Simulation summary

* CeTeCl (P4/nmm, no. 129), 600 K: r²SCAN+rVV10 median heat-carrier MFP 5.4 nm, median group velocity of heat-carrying phonons 2.2 km s⁻¹, median lifetime of the phonons responsible for heat conduction 2.9 ps